First-principles data

Q: What does r²SCAN+rVV10 give for a-Zr₀.₆₇Hf₀.₂₄La₀.₀₉O₁.₃₅N₀.₄₀₃ (remark: a learned potential made the glass)?
A: The material density is 6.556 g cm⁻³, the Young modulus is 134 GPa, the average cation coordination number is 6.16, the average bond length is 2.174 Å and the ΔEf is -3.18 eV/atom.

Task: estimate the r²SCAN+rVV10 result for a-(Al₂O₃)₀.₇₄(Y₂O₃)₀.₂₆ (remark: a learned potential made the glass).
Answer: material density 3.845 g cm⁻³, Young modulus 139 GPa, average cation coordination number 5.09, average bond length 1.980 Å and ΔEf -3.40 eV/atom

Task: estimate the r²SCAN+rVV10 result for a-(HfO₂)₀.₆₁₂(La₂O₃)₀.₁₇₆(TiO₂)₀.₂₁₂ (remark: a learned potential made the glass).
Answer: material density 7.506 g cm⁻³, Young modulus 113 GPa, average cation coordination number 6.47, average bond length 2.216 Å and ΔEf -3.68 eV/atom

Q: What does a learned potential give for a-Ge₈As₂₇Te₁₄.₉Se₅₀ (at.%)?
A: The mass density ρm is 4.416 g cm⁻³, the number density is 31.42 atoms/nm³ and the average coordination number Z is 2.446.

Q: What does DFT (r2SCAN) give for Ni₅₁Y₃₉W₁₀ metallic glass (at.%) (remark: a learned potential made the glass)?
A: The material density is 7.452 g cm⁻³, the average atomic coordination is 11.7, the average bond length is 2.946 Å and the ΔEf is -0.160 eV/atom.

Q: What does DFT (r2SCAN) give for amorphous Co83B12Nb5 (remark: a learned potential made the glass)?
A: The material density is 8.609 g cm⁻³, the average atomic coordination is 12.3, the average bond length is 2.466 Å and the ΔEf is 0.0585 eV/atom.

Q: What does r²SCAN+rVV10 give for amorphous germanium bismuth lanthanum oxide (Ge<sub>0.39</sub>Bi<sub>0.38</sub>La<sub>0.23</sub>O<sub>1.695</sub>) (remark: a learned potential made the glass)?
A: The material density is 6.497 g cm⁻³, the Young modulus is 56.7 GPa, the average cation coordination number is 5.29, the average bond length is 2.208 Å and the ΔEf is -2.08 eV/atom.

Q: What does r²SCAN+rVV10 give for amorphous Hf45Y31Zr24 oxynitride with 50% N (remark: a learned potential made the glass)?
A: The material density is 7.361 g cm⁻³, the Young modulus is 144 GPa, the average cation coordination number is 5.77, the average bond length is 2.200 Å and the ΔEf is -2.70 eV/atom.

Task: estimate the r²SCAN+rVV10 result for amorphous Zr29Pb21La19Te31 oxide (remark: a learned potential made the glass).
Answer: material density 5.936 g cm⁻³, Young modulus 52.8 GPa, average cation coordination number 5.26, average bond length 2.232 Å and ΔEf -2.44 eV/atom

Task: estimate the r²SCAN+rVV10 result for a-ZnO–SnO₂ (72 mol% ZnO, 28 mol% SnO₂) (remark: a learned potential made the glass).
Answer: material density 5.966 g cm⁻³, Young modulus 105 GPa, average cation coordination number 4.69, average bond length 2.016 Å and ΔEf -1.63 eV/atom

Task: estimate the r²SCAN+rVV10 result for a-(In₂O₃)₀.₂₁₂(SnO₂)₀.₄₂₄(GeO₂)₀.₃₆₄ (remark: a learned potential made the glass).
Answer: material density 6.045 g cm⁻³, Young modulus 100 GPa, average cation coordination number 5.42, average bond length 2.033 Å and ΔEf -1.75 eV/atom

Q: What does DFT (r2SCAN) give for Fe₈₈B₆P₆ metallic glass (at.%) (remark: a learned potential made the glass)?
A: The material density is 7.361 g cm⁻³, the average atomic coordination is 12.4, the average bond length is 2.555 Å and the ΔEf is 0.0402 eV/atom.